Calculated properties

Q: What does RPBE ΔSCF on r2SCAN+rVV10 geometries give for a surface Pt atom (bonded to 9 Pt, and to O of the adsorbate; 0.1 Å above the adsorbate-free surface's top heavy atom; one of 3 alike) beside the adsorbed product of the step MoO2Cl2 → MoOCl2* + O* on bare Pt(111) (coverage 0.94 per nm²) (remark: its lab check passed, but had no case like this; the program warned about the relaxation's electronic state; the product may have lower forms)?
A: The Fermi-referenced Pt 4f7/2 XPS binding energy calibrated to a single measured peak is 71.24 eV and the Pt 4f7/2 relative binding energy (substrate line set to zero) is 0.18 eV.